Calculated properties

Formula	Method	Remark	Result
gas-phase reaction MoEt6 → MoEt5 + Et	a collision-limit estimate on r²SCAN-D4//PBE0-D3(BJ)	not checked against measurements; at the collision or kT/h limit	upper bound on log10(k∞/s⁻¹) at 200 °C 13.0; upper bound on log10(k∞/s⁻¹) at 300 °C 13.1
gas-phase reaction CoCp(CO)(SMe2) → CoCp(CO) + Me2S	a collision-limit estimate on PBE0-D3(BJ)	not checked against measurements; a ground state's spin is unsure; at the collision or kT/h limit	upper bound on log10(k∞/s⁻¹) at 300 °C 13.1; upper bound on log10(k∞/s⁻¹) at 400 °C 13.1
gas-phase reaction SF3 → SF2 + F	a collision-limit estimate on ωB97M-V//PBE0-D3(BJ)	not checked against measurements	upper bound on log10(k∞/s⁻¹) at 200 °C -10.2; upper bound on log10(k∞/s⁻¹) at 300 °C -5.6; upper bound on log10(k∞/s⁻¹) at 400 °C -2.4
gas-phase reaction BiCl2(OH) → BiCl2 + OH	a collision-limit estimate on PBE0-D3(BJ)	not checked against measurements	upper bound on log10(k∞/s⁻¹) at 200 °C -15.0; upper bound on log10(k∞/s⁻¹) at 300 °C -9.4; upper bound on log10(k∞/s⁻¹) at 400 °C -5.4